Within LAK with a full core hole on r²SCAN geometries, an O atom (neighbours Ga at 1.95 Å (which has 5 O), Zn at 2.01 Å (4 O), In at 2.14 Å (6 O), Zn at 2.17 Å (6 O)) in amorphous mixed oxide of indium, gallium and zinc in the atomic proportions 2:1:1 (pristine, quenched model 8, 1 eV broadening, energies calibrated against the measured ZnO peak) (remark: such values missed their lab check; a learned potential made the glass) is found to have a rising-edge energy at 0.25 Mb in the O K-edge absorption spectrum of 532.11 eV, an O K-edge XAS centroid (528–548 eV) of 538.08 eV, a X-ray absorption peak energy E$_p$ (O K edge, 1st of 3 peaks) of 534.7 eV, an energy of the 2nd of 3 peaks in the O K-edge XANES of 538.7 eV and an energy of the 3rd of 3 absorption maxima at the oxygen K edge of 545.3 eV.
An O atom (of a hydroxyl; neighbours Ga at 1.84 Å (which has 4 O), Ga at 1.93 Å (5 O); H at 1.008 Å; 1.01 Å from the defect) at interstitial H (charge +1; as a hydroxyl; nearest metals Ga at 2.3 Å, Ga at 2.5 Å, Ga at 2.5 Å, Ga at 2.7 Å and Zn at 2.8 Å) in amorphous Ga-Zn oxide (Ga:Zn = 2:1) (1 eV broadening, energy scale calibrated to ZnO's measured peak) was studied in LAK with a full core hole on r²SCAN geometries (remark: such values missed their lab check; a learned potential made the glass; includes a lasting rearrangement of the glass), where its rising-edge energy at 0.25 Mb in the O K-edge absorption spectrum equals 534.10 eV, its O K-edge XAS centroid (528–548 eV) equals 540.17 eV, its X-ray absorption peak energy E$_p$ (O K edge, 1st of 2 peaks) equals 536.2 eV and its energy of the 2nd of 2 peaks in the O K-edge XANES equals 538.7 eV.
An O atom (neighbours Ga at 1.88 Å (which has 4 O), Ga at 1.91 Å (4 O), Zn at 2.06 Å (4 O), Zn at 2.40 Å (4 O); 2.29 Å from the defect) at an O vacancy (charge 0; the missing O was bonded to 1 In, 1 Ga and 1 Zn; nearest metals Zn at 2.2 Å, In at 2.2 Å, Ga at 2.6 Å, Zn at 3.2 Å and Zn at 3.3 Å) in underdense amorphous InGaZnO$_4$ of density 5.53 g/cm³ (broadening of 1 eV, energy axis shifted so the ZnO peak matches experiment) was studied in r²SCAN with half a core hole (remark: such values missed their lab check; a learned potential made the glass; it may ionize in a larger cell), where its rising-edge energy at 0.25 Mb in the O K-edge absorption spectrum equals 532.74 eV, its O K-edge XAS centroid (528–548 eV) equals 538.55 eV, its X-ray absorption peak energy E$_p$ (O K edge, 1st of 2 peaks) equals 535.7 eV and its energy of the 2nd of 2 peaks in the O K-edge XANES equals 545.9 eV.
An O atom (neighbours In at 2.04 Å (which has 4 O), In at 2.14 Å (6 O), In at 2.22 Å (6 O)) in amorphous In-Ga oxide (In:Ga = 2:1) (defect-free, quenched sample 6, rearranged to a lower form, 1 eV broadening, energy scale calibrated to ZnO's measured peak) was studied in LAK with a full core hole on r²SCAN geometries (remark: such values missed their lab check; a learned potential made the glass), where its rising-edge energy at 0.25 Mb in the O K-edge absorption spectrum equals 530.83 eV, its O K-edge XAS centroid (528–548 eV) equals 538.20 eV, its X-ray absorption peak energy E$_p$ (O K edge, 1st of 3 peaks) equals 532.6 eV, its energy of the 2nd of 3 peaks in the O K-edge XANES equals 539.0 eV and its energy of the 3rd of 3 absorption maxima at the oxygen K edge equals 544.3 eV.
An O atom (neighbours Ga at 1.83 Å (which has 4 O), In at 2.10 Å (5 O), In at 2.16 Å (5 O)) in amorphous mixed oxide of indium, gallium and zinc in the atomic proportions 1:2:1 (pristine, quenched model 7, 1 eV broadening, energies calibrated against the measured ZnO peak) was studied in LAK with a full core hole on r²SCAN geometries (remark: such values missed their lab check; a learned potential made the glass), where its rising-edge energy at 0.25 Mb in the O K-edge absorption spectrum equals 531.92 eV, its O K-edge XAS centroid (528–548 eV) equals 538.51 eV, its X-ray absorption peak energy E$_p$ (O K edge, 1st of 3 peaks) equals 533.5 eV, its energy of the 2nd of 3 peaks in the O K-edge XANES equals 536.2 eV and its energy of the 3rd of 3 absorption maxima at the oxygen K edge equals 545.7 eV.
Within LAK with a full core hole on r²SCAN geometries, an O atom (neighbours Ga at 1.85 Å (which has 4 O), In at 2.06 Å (5 O), In at 2.14 Å (5 O); 2.33 Å from the defect) at an O vacancy (charge +2; the missing O was bonded to 2 In and 1 Ga; nearest metals In at 2.5 Å, Ga at 2.6 Å, In at 2.6 Å, In at 3.2 Å and In at 3.5 Å) in amorphous In-Ga-Zn oxide (In:Ga:Zn = 4:1:1) (1 eV broadening, energy scale calibrated to ZnO's measured peak) (remark: such values missed their lab check; a learned potential made the glass) is found to have a rising-edge energy at 0.25 Mb in the O K-edge absorption spectrum of 531.96 eV, an O K-edge XAS centroid (528–548 eV) of 538.35 eV, a X-ray absorption peak energy E$_p$ (O K edge, 1st of 3 peaks) of 533.5 eV, an energy of the 2nd of 3 peaks in the O K-edge XANES of 538.4 eV and an energy of the 3rd of 3 absorption maxima at the oxygen K edge of 544.1 eV.
An O atom (neighbours Ga at 1.88 Å (which has 4 O), Ga at 1.95 Å (3 O), Zn at 2.01 Å (5 O), In at 2.32 Å (5 O); 2.52 Å from the defect) at an O vacancy (charge 0; the missing O was bonded to 2 In, 1 Ga and 1 Zn; nearest metals Zn at 1.5 Å, Ga at 1.7 Å, In at 2.2 Å, In at 2.7 Å and In at 3.2 Å) in amorphous In-Ga-Zn oxide (In:Ga:Zn = 3:2:1) (1 eV broadening, energy scale calibrated to ZnO's measured peak) was studied in LAK with a full core hole on r²SCAN geometries (remark: such values missed their lab check; a learned potential made the glass), where its rising-edge energy at 0.25 Mb in the O K-edge absorption spectrum equals 531.91 eV, its O K-edge XAS centroid (528–548 eV) equals 538.59 eV, its X-ray absorption peak energy E$_p$ (O K edge, 1st of 2 peaks) equals 535.6 eV and its energy of the 2nd of 2 peaks in the O K-edge XANES equals 540.2 eV.
Within LAK with a full core hole on r²SCAN geometries, an O atom (neighbours In at 2.06 Å (which has 5 O), In at 2.07 Å (5 O), In at 2.07 Å (6 O); 2.51 Å from the defect) at an O vacancy (charge 0; the missing O was bonded to 4 In; nearest metals In at 1.9 Å, In at 2.0 Å, In at 2.4 Å, In at 2.5 Å and In at 3.6 Å) in glassy In$_2$O$_3$ (broadening of 1 eV, energy axis shifted so the ZnO peak matches experiment) (remark: such values missed their lab check; a learned potential made the glass; it may ionize in a larger cell) is found to have a rising-edge energy at 0.25 Mb in the O K-edge absorption spectrum of 531.24 eV, an O K-edge XAS centroid (528–548 eV) of 538.28 eV, a X-ray absorption peak energy E$_p$ (O K edge, 1st of 4 peaks) of 532.5 eV, an energy of the 2nd of 4 peaks in the O K-edge XANES of 536.5 eV, an energy of the 3rd of 4 absorption maxima at the oxygen K edge of 539.4 eV and an O K-edge XAS peak position (4th of 4 peaks) of 543.3 eV.
Within r²SCAN with a full core hole, an O atom (neighbours Zn at 1.94 Å (which has 3 O), Zn at 2.01 Å (4 O), Zn at 2.02 Å (4 O), Zn at 2.15 Å (4 O); 1.52 Å from the defect) at an O vacancy (charge +2; the missing O was bonded to 4 Zn; nearest metals Zn at 1.8 Å, Zn at 1.9 Å, Zn at 2.0 Å, Zn at 2.1 Å and Zn at 3.0 Å) in amorphous In-Zn oxide (In:Zn = 1:3) (1 eV broadening, energy scale calibrated to ZnO's measured peak) (remark: such values missed their lab check; a learned potential made the glass) is found to have a rising-edge energy at 0.25 Mb in the O K-edge absorption spectrum of 531.76 eV, an O K-edge XAS centroid (528–548 eV) of 538.43 eV, a X-ray absorption peak energy E$_p$ (O K edge, 1st of 3 peaks) of 533.5 eV, an energy of the 2nd of 3 peaks in the O K-edge XANES of 536.1 eV and an energy of the 3rd of 3 absorption maxima at the oxygen K edge of 543.2 eV.
Within r²SCAN with a full core hole, an O atom (neighbours Zn at 1.91 Å (which has 4 O), Zn at 2.00 Å (4 O), Zn at 2.11 Å (4 O), In at 2.16 Å (6 O)) in amorphous In-Ga-Zn oxide (In:Ga:Zn = 1:1:4) (defect-free, quenched sample 5, 1 eV broadening, energy scale calibrated to ZnO's measured peak) (remark: such values missed their lab check; a learned potential made the glass) is found to have a rising-edge energy at 0.25 Mb in the O K-edge absorption spectrum of 532.19 eV, an O K-edge XAS centroid (528–548 eV) of 538.50 eV and a X-ray energy at which the O K-edge absorption has its only peak of 534.4 eV.
Within LAK with a full core hole on r²SCAN geometries, an O atom (of a hydroxyl; neighbours Zn at 1.88 Å (which has 4 O), Zn at 1.97 Å (5 O); H at 0.972 Å; 0.97 Å from the defect) at interstitial H (charge +1; as a hydroxyl; nearest metals Zn at 2.3 Å, Zn at 2.5 Å, Zn at 2.8 Å, Ga at 3.1 Å and Zn at 3.1 Å) in amorphous mixed oxide of indium, gallium and zinc in the atomic proportions 3:1:2 (broadening of 1 eV, energy axis shifted so the ZnO peak matches experiment) (remark: such values missed their lab check; a learned potential made the glass) is found to have a rising-edge energy at 0.25 Mb in the O K-edge absorption spectrum of 533.58 eV, an O K-edge XAS centroid (528–548 eV) of 539.31 eV and a X-ray energy at which the O K-edge absorption has its only peak of 536.8 eV.
An O atom (neighbours Ga at 1.84 Å (which has 4 O), In at 2.07 Å (5 O), In at 2.24 Å (6 O)) in amorphous In-Ga oxide (In:Ga = 1:1) (defect-free, quenched sample 6, 1 eV broadening, energy scale calibrated to ZnO's measured peak) was studied in LAK with a full core hole on r²SCAN geometries (remark: such values missed their lab check; a learned potential made the glass), where its rising-edge energy at 0.25 Mb in the O K-edge absorption spectrum equals 531.79 eV, its O K-edge XAS centroid (528–548 eV) equals 538.27 eV, its X-ray absorption peak energy E$_p$ (O K edge, 1st of 4 peaks) equals 533.8 eV, its energy of the 2nd of 4 peaks in the O K-edge XANES equals 536.2 eV, its energy of the 3rd of 4 absorption maxima at the oxygen K edge equals 538.7 eV and its O K-edge XAS peak position (4th of 4 peaks) equals 542.9 eV.